Simulation summary

Crystal & Space group & Case & Functional & Result & lab value \\
\hline
In$_2$O$_6$SnZn & R3 & - & r2SCAN & density 7.02 g/cm³; energy above competing phases 40 meV/atom; cohesive energy 4.40 eV/atom & - \\
layered Li2MnO3 & C2/m & - & r2SCAN & density 3.95 g/cm³; energy above competing phases -83 meV/atom; cohesive energy 4.74 eV/atom & density = 3.9 g/cm³ (monoclinic) \\
Heusler AlFe$_2$Mn & Fm$\bar{3}$m & no spin & r2SCAN & density 7.45 g/cm³; cohesive energy 3.73 eV/atom; states at Fermi level 1.658 per eV per atom & - \\
InPtSr & Pnma & - & r2SCAN+rVV10 & density 9.13 g/cm³; energy above competing phases -17 meV/atom; cohesive energy 4.44 eV/atom; states at Fermi level 0.47 per eV per atom & - \\
GaSc$_4$Te$_3$ & P2/c & - & r2SCAN+rVV10 & density 5.39 g/cm³; energy above competing phases 27 meV/atom; cohesive energy 4.61 eV/atom; states at Fermi level 0.36 per eV per atom & - \\
C$_8$GeMg$_7$O$_{24}$ & R$\bar{3}$ & no spin & r2SCAN+U & density 3.12 g/cm³ & - \\
BaH$_2$ (barium hydride) & Pnma & - & r2SCAN & density 4.17 g/cm³; energy above competing phases -225 meV/atom; cohesive energy 2.87 eV/atom & density = 4.21 g/cm³ (298 K) \\
C11b Ni$_2$Ta & - & - & r2SCAN & density 12.80 g/cm³; energy above competing phases 4 meV/atom; cohesive energy 6.07 eV/atom; states at Fermi level 0.39 per eV per atom & - \\
GeTe$_4$Zn$_2$ & I$\bar{4}$2m & - & r2SCAN+rVV10 & density 5.60 g/cm³; energy above competing phases 17 meV/atom; cohesive energy 2.80 eV/atom & - \\
AgCdCuSe$_4$Si & Pc & - & r2SCAN & density 5.45 g/cm³; energy above competing phases 5 meV/atom; cohesive energy 3.29 eV/atom & - \\
Na2In2SiS6 & Cc & - & r2SCAN & density 2.97 g/cm³; energy above competing phases -17 meV/atom; cohesive energy 3.70 eV/atom & density = 3.065 g/cm³ (monoclinic, single crystal, X-ray density) \\
In$_5$Y$_3$ & Cmcm & - & r2SCAN & density 6.73 g/cm³; energy above competing phases -27 meV/atom; cohesive energy 3.67 eV/atom; states at Fermi level 0.48 per eV per atom & - \\